First-principles data

Compound, Space group, Case, Method, Remark, Result
Heusler Cu2HfAl, Fm-3m, -, LAK, not checked against measurements, "ballistic-limit conductance per cross-sectional area, current crossing the (001) plane 0.582 ×10¹⁵ S/m²; ballistic-limit conductance per cross-sectional area, current crossing the (110) plane 0.624 ×10¹⁵ S/m²; ballistic-limit conductance per cross-sectional area, current crossing the (111) plane 0.669 ×10¹⁵ S/m²; orientation-averaged ballistic conductance per unit area 0.630 ×10¹⁵ S/m²"
Cu, -, "diffusion of Cu-site Zr via Cu vacancies, path: the lowest for long-range travel", PBEsol, this method missed its lab check, "lowest principal value of the elastic dipole difference, saddle point minus orientation-averaged ground state (positive = expansive) -1.8 eV; middle eigenvalue of ΔP = P_saddle − ⟨P_ground state⟩, with ⟨ ⟩ the average over orientations (positive for lattice expansion) 2.4 eV; highest principal value of the activation elastic dipole tensor (saddle point minus orientation-averaged ground state, positive for expansion) 7.0 eV"
free pair of neutral carbon and calcium atoms, -, "pair energy minus the sum of the isolated-atom energies, lowest state found", scalar-relativistic r²SCAN, not checked against measurements, interatomic potential energy U(r) at r = 0.1 Å 8947.0 eV; interatomic potential energy U(r) at r = 0.125 Å 6294.1 eV; interatomic potential energy U(r) at r = 0.15 Å 4658.5 eV; interatomic potential energy U(r) at r = 0.2 Å 2781.6 eV; interatomic potential energy U(r) at r = 0.25 Å 1765.7 eV; interatomic potential energy U(r) at r = 0.3 Å 1171.9 eV
the gas-phase ligand exchange TiCpCl3 + BH3 → TiHCpCl2 + BH2Cl, -, -, collision-limit rate theory on PBE0-D3(BJ)//ωB97X-D3(BJ), "not checked against measurements; no saddle was found, and the real rate may be far lower", common logarithm of an upper bound on the second-order rate coefficient in cm³ molecule⁻¹ s⁻¹ at 100 °C in the infinite-pressure limit -16.2; common logarithm of an upper bound on the second-order rate coefficient in cm³ molecule⁻¹ s⁻¹ at 200 °C in the infinite-pressure limit -14.7; common logarithm of an upper bound on the second-order rate coefficient in cm³ molecule⁻¹ s⁻¹ at 300 °C in the infinite-pressure limit -13.7; common logarithm of an upper bound on the second-order rate coefficient in cm³ molecule⁻¹ s⁻¹ at 400 °C in the infinite-pressure limit -13.0
zinc-blende SiGe, F-43m, "interstitial B, an ordered alloy, net spin 0 μB at charge +1 and 1 μB at charge 0, in a metastable form at charge 0", HISS, one charge is never the lowest (negative U); this method missed its lab check, (0/1+) thermodynamic transition level above the valence band edge 0.77 eV; (0/1+) thermodynamic transition level below the conduction band edge 0.58 eV
reaction Ru(acac)2(CO)2* → Ru(acac)(CO)2* + acac* on Ru(0001) precovered with 7.5 H per nm², -, "1.59 nm² cell, acac: acetylacetonate", optB88-vdW//rev-vdW-DF2, the same calculation in rev-vdW-DF2 missed its lab check on clean surfaces' barriers; the saddle is mainly another motion than the bond's breaking; the clean surface's value is doubtful, difference in gas-referenced transition-state energy between the covered and clean surfaces (covered − clean) 0.31 eV
beta-Si3N4, -, "O–H defect pair (O_i–H_i), overall spin moment 0 μB when the defect charge is +1, 1 μB when it is 0", HSE06, "one charge is never the lowest (negative U); the carrier changes its orbital on the way; such barriers missed their lab check, and real ones can be far lower", "height of the crossing point above the initial-state minimum in the configuration coordinate diagram, hole capture at q = 0 0.48 eV"
first transition state in the aqueous cleavage of the Si-Si bond of SiH2(OH)-Si(SiH3)3 (a cluster model of silicon) by water, -, "3 further explicit waters, in pure water, direct path with no adduct; at this point: Si-O forms, Si-Si breaks and H transfer", ωB97M-V/SMD//B3LYP-D4, -, Wiberg bond order (WBO) of the silicon–silicon bond to the leaving group 0.09; IAO partial charge of the central Si 1.36 e; IAO atomic charge on the departing Si atom -0.56 e; Wiberg bond index of the forming Si–O bond 0.63